Simulation summary

Q: What does a learned potential, quasi-harmonic to first order, on a structure that the potential relaxed and DFT didn't give for Bi12 La1 Ru4 (space group Im-3, cubic)?
A: The coefficient of linear thermal expansion parallel to c at room temperature (machine learning force field) is 11.3 ppm/K.

Q: What does r2SCAN meta-GGA give for Au3 Ba1 Ga1 (space group P4/nmm, tetragonal)?
A: The net magnetic moment μ is 0.0 Bohr magnetons per atom.

Task: estimate the r2SCAN meta-GGA result for Mg2Ga2Al (space group I4/mmm).
Answer: net magnetic moment μ 0.0 Bohr magnetons per atom

Task: estimate the r2SCAN meta-GGA result for TaVC2 (space group R-3m).
Answer: net magnetic moment μ 0.0 Bohr magnetons per atom